Simulation summary

formula; method; remark; ΔH_diss(298 K) of the bond [kJ mol⁻¹]
the gas-phase reaction AlH3 → AlH2 + H; CCSD(T)//PBE0-D3(BJ); not checked against measurements; 354.6
gas-phase reaction GaMe2Cl → GaMe2 + Cl; r2SCAN-D4//PBE0-D3(BJ); not checked against measurements; 455.8